Formula & Symmetry & System & Method & Remark & Result \\
\hline
Zn2BeO3 & Imm2 & F on O's site, site 2b at 0 0.5 0.3 & DFT-HSE06 & - & transition level ε(1+/0) measured from the VBM 3.52 eV; transition level ε(1+/0) measured down from the CBM 0.06 eV \\
Sm$_{4}$Mg$_{3}$Co$_{2}$ & P2/m & $\mathrm{V_{Co}}^{0}$ defect, at the Co-rich extreme & DFT-r2SCAN & - & E$_{f}$ (unrelaxed) 0.59 eV; change in net magnetisation with 4f moments omitted 1.8 Bohr magnetons \\
Ba(NO3)Cl & Pnma & (001) surface, ending in O over N, from the bulk band edges & DFT-r2SCAN & - & valence band maximum below the vacuum level 7.06 eV \\
Mg$_{6}$SnO$_{8}$ & Fm-3m & $\mathrm{Li_{Mg}}$ defect & r²SCAN with HSE06 band edges & further charges may be stable; The perfect crystal gains by a distortion that a defect or a carrier set off in another calculation, so it is probably unstable at 0 K, and these numbers are for the undistorted form & transition level ε(0/1-) measured from the VBM 1.33 eV; transition level ε(0/1-) measured down from the CBM 4.24 eV \\
magnesium zirconium trioxide(11-20) slab & R3c & outermost layer a half-occupied layer of O, subsurface O, a half-occupied layer of O and Mg$_{2}$Zr$_{2}$, from the bulk band edges & DFT-HSE06 & - & valence band maximum below the vacuum level 8.19 eV \\
Nb2Pd3S8 & Pbam & (100) surface, ending in S over Pd, S, S, Nb and S, from the bulk band edges & DFT-HSE06 & - & valence band maximum below the vacuum level 6.00 eV \\
wurtz-kesterite Ag$_{2}$CdSnS$_{4}$ & - & hole self-trapping & r²SCAN+rVV10 & no self-trapped carrier was found & stabilisation energy of the self-trapped state 0.00 eV \\
GaAl4P5 & Imm2 & interstitial Al & r²SCAN with HSE06 band edges & further charges may be stable & number of unpaired electrons in the +3 charge state 0.00; number of unpaired electrons in the +2 charge state 1; number of unpaired electrons in the +1 charge state 0.00 \\
Ta$_{2}$PdSe$_{4}$S$_{2}$ & C2/m & - & r²SCAN+rVV10 & - & energy per unit area required to peel a layer from the bulk 21.5 meV/Å^2; energy of exfoliation 75 meV per atom; monolayer DOS at E$_{F}$ 0.15 per eV per atom; band overlap energy of an isolated layer 0.35 eV; work function W of the 2D sheet 5.25 eV \\
Sc$_{5}$Zr$_{4}$N$_{10}$(20-1) slab & C2/m & outermost layer N, subsurface Sc$_{3}$Zr$_{2}$N$_{3}$ and, on the other side, outermost layer Sc$_{2}$Zr$_{2}$N$_{5}$, subsurface N & DFT-r2SCAN & - & averaged surface energy E$_{surf}$ 1.35 J/m2; mean tensile surface stress τ (in-plane average) 3.1 N/m \\
Ba$_{1.5}$Sr$_{0.5}$SiO$_{4}$ & Pnma & disordered solid solution & DFT-r2SCAN & - & E$_{mix}$ 8.2 meV per atom; alloy interaction parameter 0.153 eV per shared site; calculated density 5.22 g/cm³; excess volume over the linear Vegard interpolation between end members 0.5 % \\
Ca$_{2}$AuSi$_{2}$(001) slab & C2/m & outermost layer Au, subsurface Ca & DFT-r2SCAN & - & vacuum work function 3.40 eV \\
Cu$_{2}$CdSiS$_{4}$(103) slab & I-42m & outermost layer S, subsurface Si, from the bulk band edges & DFT-r2SCAN & - & conduction band minimum below the vacuum level 4.03 eV \\
CoRuF6 & R-3 & (01-12) surface, ending in half a plane of F over 2 F, CoRu, 2 F, 2 F and 2 F & r²SCAN+U & - & site-projected magnetic moment of the outermost Co atoms 2.59 Bohr magnetons; site-projected magnetic moment of the outermost Ru atoms 1.07 Bohr magnetons \\
HgGa4As4Se & R3m & (11-20) surface, ending in HgGa4As4Se over HgGa4As4Se, from the bulk band edges & r²SCAN+rVV10 & - & valence band maximum below the vacuum level 5.15 eV \\
magnesium orthogermanate & Pnma & $\mathrm{Li_{Mg}}$ defect, Wyck. 4a, frac. coords. 0 0 0, most defect-favoring growth limit & r²SCAN with HSE06 band edges & further charges may be stable & defect formation energy at mid-gap 0.70 eV \\